Simulation summary

formula; symmetry; system; theory; shortest H-N interatomic distance [angstrom]; separation of the hydrogen atom from the closest ideal H-neighboring nitrogen lattice site [angstrom]; jump length λ of the hydrogen atom [angstrom]
Nb4N3; I4/mmm, tetragonal; H hopping between interstitial positions, highest saddle point for diffusion in the (001) plane, H coordinated by 1 N; DFT-r2SCAN; 1.04; 0.98; 4.43